Simulation summary

| crystal | symmetry | system | method | remark | largest on-site spin moment [μ_B] |
|---|---|---|---|---|---|
| Cs2AgVS4 | Fddd | Sn substituting for V, 25% Sn | PBEsol | - | 0.077 |
| ordered In0.25Al0.75P0.5As0.5 | P3m1 | neutral V_As center (next to 3 Al and 1 In), 72-atom cell | PBEsol0 | - | 0.169 |
| Rb6Ag3Cr3SeCl17 | P1 | - | PBEsol+U | - | 3.088 |
| tavorite LiFeSO4F | P-1 | - | SOGGA | - | 3.597 |
| Ba3CaRu2O9 | P63/mmc | - | r²SCAN+rVV10 | not the ground state | 1.118 |
| intermetallic Fe2CoNi(11-20) slab | R3m | 4.9 Å film | HISS | - | 3.371 |
| FePd2O6 (iron palladium oxide) | P-31m | atomically thin sheet, 1 layer | HSE12 | - | 2.382 |
| Mg2MnSe3 (magnesium manganese selenide) | Imm2 | (1 0 0) slab, 4.2 Å film | HSE12 | not the ground state | 4.535 |
| CdZn5O6 (cadmium zinc oxide) | C222 | N_O center (next to 1 Cd and 3 Zn), 1 in 12 | PBEsol | doubtful: two programs disagree under PBEsol | 0.373 |
| MnSb4Se7 | C2/m | - | r²SCAN | not the ground state | 4.349 |
| Sc3IrO6 (scandium iridium oxide) | R-3 | neutral V_Ir center (site 2 of 2), 40-atom cell | PBEsol | - | 0.544 |
| KGdTe2 (potassium gadolinium telluride) | R-3m | (11-20) slab, 8.9 Å film | r²SCAN | - | 7.084 |
| VAlO3 | P21/m | - | HSE06 | not the ground state | 1.694 |
| Cs2RhF4Cl2(1 0 0) slab | I4/mmm | 3.5 Å film | PBEsol | - | 0.614 |
| CoC4N2H4Cl2 | Cmmm | - | EV93 | - | 2.564 |
| BaCoS2O8 | R-3 | - | r²SCAN | - | 2.691 |